First-principles data

Crystal & Symmetry & Case & Theory & Remark & Result \\
\hline
monoclinic Ga$_{2}$O$_{3}$ & - & C in an interstitial position & HSE06 hybrid DFT & - & d$_{min}$(C–O), q = -1 1.31 Å; d$_{min}$(C–O), q = -2 1.39 Å \\
non-crystalline Ga-Zn oxide of metal composition Ga:Zn = 2:1 & - & O atom (neighbours Ga at 1.86 Å (which has 4 O), Ga at 1.88 Å (4 O), Zn at 1.95 Å (4 O); 2.94 Å from the defect) at an O vacancy (charge +2; the missing O was bonded to 2 Ga and 1 Zn; nearest metals Ga at 2.3 Å, Ga at 2.5 Å, Ga at 2.6 Å, Zn at 3.1 Å and Ga at 3.4 Å), 1 eV broadening applied, energy calibrant: measured ZnO peak & r²SCAN with half a core hole & such values missed their lab check; a learned potential made the glass & leading-edge position of the O K-edge XAS at σ$_{abs}$ = 0.25 Mb 532.47 eV; O K-edge XAS centroid (528–548 eV) 539.24 eV; O K-edge NEXAFS peak position (1st of 3) 534.7 eV; energy position of oxygen K-edge XANES peak 2 of 3 537.2 eV; O K-edge photoabsorption peak location (no. 3 of 3) 539.8 eV \\
uncoated θ-TaN(0001) whose outermost layer is Ta & - & ordered monolayer of the amine C12H27N (R-NH2 → RNH2*, R = dodecyl), 4.48 × 10¹⁴ molecules/cm², 1 per cell & BEEF-vdW on rev-vdW-DF2 geometries & not checked against measurements & work function Φ of the uncoated substrate 5.26 eV \\
monoclinic HfO$_{2}$ & P2$_{1}$/c, monoclinic & Ba-on-Hf substitution next to a Sn-on-Hf substitution, charge -1, spin 1/2, about C1 symmetry, nucleus: O with 3 Hf at 2.05 to 2.11 Å, 2.61 Å from the atom with the most spin & r²SCAN on HSE06 geometries & in a test radical the isotropic part was over 25% off the all-electron value & ¹⁷O hyperfine coupling (A$_{xx}$ + A$_{yy}$ + A$_{zz}$)/3 -9.72 MHz; axial component of the ¹⁷O hyperfine tensor, (A∥ − A$_{iso}$)/2 -5.56 MHz \\
AlN(10$\bar{1}$0) slab, initially bare, with F surface coverage of 6.5 atoms per square nanometre & - & reaction HF(g) → F(surface) + 1/2 H2(g), A = 0.93 nm² per surface cell & HSE06//r²SCAN+rVV10 & not checked against measurements; a rebuilt layer, which a real surface needn't reach & ΔE$_{r}$ averaged over coverage from 0 to this value -1.68 eV \\
wurtzite ZnO & - & P-on-O substitution, total spin moment of 0 μB in the +7 charge state and 1 μB in the +6 charge state & DD-r²SCAN & it has rearranged away from the named sites; the same atoms are lower as another defect; an unsure charge correction; one vibration describes it poorly; such barriers missed their lab check, and real ones can be far lower & classical hole trapping barrier from configuration-coordinate potential energy curves, defect charge +6 before capture 0.13 eV \\
amorphous HfO$_{2}$ film on amorphous InGaZnO$_{4}$ & - & In atom (bonded to 4 O at 2.01 to 2.18 Å; 2.4 Å from the defect's centre; 1.5 Å into the amorphous InGaZnO4 from the interface) at an O vacancy (charge 0; 2.4 Å into the amorphous InGaZnO4 from the interface) in a stack & HSE06 ΔSCF & atoms' shifts narrowly missed their lab check; one small model of the interface; includes a wider rearrangement of the stack; atoms move off their sites & In 3d CLS vs. mean BE inside defect-free a-InGaZnO$_{4}$ -0.21 eV \\
Pca2₁ HfO$_{2}$ with La on 6.25% and Nb on 6.25% of the cation sites & - & (001)-oriented film at 0% epitaxial strain, biaxial, one Hf$_{28}$La$_{2}$Nb$_{2}$O$_{64}$ special quasirandom structure, uniform switching through the t-phase & DFT (PBEsol) & not checked against measurements & polarization reversal barrier 51.6 meV per formula unit; ΔE(reversed − initial), same dopant site occupancy -5.6 meV per formula unit; P$_{s}$ = ΔP/2 along the c axis 51.9 μC/cm2 \\
4H-SiC & - & W-on-C substitution, 4H, W on the C(h) site, off-center (interstitial–vacancy-like), q = +3, 1 unpaired electron, 1×10²⁰ cm⁻³, no free-carrier scattering, direction-averaged & HSE06 (partly with r²SCAN force constants) + T-matrix and Boltzmann transport & the same calculation in r2SCAN missed its lab check on dopants that give free carriers; the defect's scattering is probably a little low; leaves out scattering by the defect's spin or reorientation; from a small supercell, whose images affect the defect strongly & κ$_{L}$ (300 K, boundary MFP 20 nm) 19.8 W/mK; κ$_{L}$ (300 K, boundary MFP 100 nm) 33.0 W/mK; κ$_{L}$ (300 K, boundary MFP 1000 nm) 44.0 W/mK \\
gas-phase dissociation YEt2(OH)⁻ (rearranged) → YEt(OH) + C2H5⁻ & - & - & ωB97M-V//ωB97X-D3(BJ) & not checked against measurements & 0 K dissociation energy 3.32 eV \\
a shorted capacitor of tetragonal (P4mm) BaTiO3 (001) between Pt(001) electrodes & - & 17 cation planes thick, ending in BaO, fcc Pt strained to fit the film, abrupt single-domain model, with Ca in place of all the outermost cations at its top interface, polarized away from the top interface & LDA on r²SCAN+rVV10 geometries & not checked against measurements & change in electron barrier height at the top interface relative to the stoichiometric interface 0.29 eV \\
reaction Al(CH$_{3}$CH(CH$_{2}$)CH$_{3}$)2(EtCp)* → Al(CH$_{3}$CH(CH$_{2}$)CH$_{3}$)(EtCp)* + CH$_{3}$CH(CH$_{2}$)CH$_{3}$* on Al-terminated Ni$_{2}$Al$_{3}$(10$\bar{1}$1) & - & - & harmonic transition-state theory on RPBE//rev-vdW-DF2 & the barrier may be too low, as DFT didn't follow the whole path & log10 of the reaction probability per incident gas molecule at 300 °C -11.5 \\
non-crystalline In-Zn oxide of metal composition In:Zn = 1:3 & - & O atom (neighbours Zn at 1.89 Å (which has 4 O), Zn at 1.93 Å (4 O), Zn at 2.09 Å (4 O), In at 2.11 Å (5 O)), no defects, quench #6 & LAK ΔSCF on r²SCAN geometries & not checked against measurements; a learned potential made the glass & oxygen 1s core-level binding energy minus its mean value in the film without defects -0.03 eV \\
rock-salt MgO & - & F-on-O substitution next to a Sc-on-Mg substitution, charge +1, spin 1/2, about C2v symmetry, nucleus: Sc with 5 O at 2.12 to 2.20 Å and 1 F at 2.26 Å, part of the defect and with the most spin & r²SCAN on HSE06 geometries & - & spin density integrated over the atom's Voronoi cell 0.744 electrons \\
Ir(cod)(Cp)* → Ir(cyclo-CCH$_{2}$CH$_{2}$CHCHCH$_{2}$CH$_{2}$CH)(Cp)* + H* step on Ir(211) & - & cod: 1,5-cyclooctadiene & rev-vdW-DF2 & this method missed its lab check; an adsorbate's ring lies on the surface, and has nearly left its metal; the barrier may be far too high, as the path may not begin at the reactant's lowest pose & forward activation barrier from the adsorbed reactant 1.06 eV \\
the aqueous cleavage of the Si-Br bond of Si(SiH3)3-Br (a cluster model of silicon after a halogen's etch) by F⁻ & - & 4 further explicit waters, etchant at 1 mol/L, associative path & LC-ωPBE-D3(BJ)/SMD//B3LYP-D4 & this method missed its lab check; the change with temperature is unreliable; rough, as its top isn't a saddle & log10 k (Eyring, per bond, k in s⁻¹, 80 °C, 1 M etchant) 7.6 \\